Computed values

formula & space group & case & theory & remark & B_0 [GPa] & experimental value \\
\hline
Bi4Sb2Te9 & #12 & - & PET-OMat-S+D3(BJ) (machine-learned potential) & - & 37 & - \\
Sc2YN3 & #139 & lattice fixed to that of Sc2InN3 & PET-OMat-S (machine-learned potential) & - & 213 & - \\
zinc-blende TiC & - & - & PET-OMat-S (machine-learned potential) & - & 159 & TiC (NaCl structure, Fm-3m): bulk modulus 242.2 GPa (from elastic constants) \\
HfZrO4 & P-4m2 & at 20 GPa & GGA-PBE & - & 275 & - \\
VTaGe2 & #166 & - & MACE-MPA-0 (machine-learned potential) & - & 135 & - \\
HgTe & #216 & - & GGA-PBEsol & - & 42 & bulk modulus 47.59 GPa \\
CrZr3N4 & #166 & - & MACE-MPA-0 (machine-learned potential) & - & 226 & - \\
Ga2Al2SiO8 & #12 & - & GGA-PBEsol & - & 184 & - \\
2H-Si0.5Ge0.5 & - & - & GGA-PBEsol & - & 81 & - \\
Ga4P3N & #215 & - & GFN1-xTB (tight binding) & - & 72 & - \\
LiMg2Hg & #225 & - & r²SCAN+D3(BJ) & - & 51 & - \\
Ag3Cu3Al2 & Pm & - & PET-OMat-S (machine-learned potential) & - & 109 & - \\
Mo2Nb3C2N3 & #38 & - & SevenNet-0 (machine-learned potential) & - & 281 & - \\
ThRh3 & #221 & - & SevenNet-0 (machine-learned potential) & - & 167 & - \\
KAgSnF6 & #216 & - & PET-MAD-S 1.6 (machine-learned potential) & - & 44 & - \\
B2 MgAg & #221 & - & GGA-PBE & - & 64 & bulk modulus 68.6 GPa (beta', single crystal, 77 K, from single-crystal elastic constants) \\
ordered NiGe0.125Si0.875 & #6 & - & GFN1-xTB (tight binding) & doubtful: it relaxed to a cell whose proportions differ from the given one's by over 8% & 93 & - \\
IrV2NbO8 & #12 & - & PET-OMat-S (machine-learned potential) & - & 212 & - \\
ScNaInHg & P4/nmm & - & GGA-PBE & - & 49 & - \\
Cs2Mg5Sn3 & #139 & - & PET-OMAD-S (machine-learned potential) & - & 21 & - \\
GeSSe & #156 & - & PBE+D3 & - & 35 & - \\
YInAl2O6 & #164 & - & GGA-PBEsol & - & 190 & - \\
ordered Si0.5Ge0.5O2 & #65 & - & GGA-PBE & - & 229 & - \\
Ga6PAs5 & #156 & - & PET-OMAD-S (machine-learned potential) & - & 66 & - \\